Computed values

formula  case  theory  remark  C_Q(¹⁷O) [MHz]  EFG asymmetry parameter η
amorphous indium gallium zinc oxide with an atomic ratio of In:Ga:Zn = 1:2:1  O atom (bonded to 1 In, 1 Ga and 1 Zn; 2.97 Å from the defect) at an O vacancy holding one H (charge +1; as H on metal; the missing O was bonded to 1 Ga and 3 Zn; nearest metals Zn at 1.7 Å, Zn at 1.9 Å, Zn at 2.1 Å, Ga at 2.7 Å and In at 3.5 Å)  DFT-r2SCAN  such values missed their lab check; a learned potential made the glass  5.30  0.23